We ran DFT-r2SCAN on CaAu2F8 in I422 and found that its largest component of the Pockels tensor is 0.73 pm/V, its (n³r)_max is 3.02 pm/V and its maximum n³r/ε with ε along the applied field is 0.68 pm/V.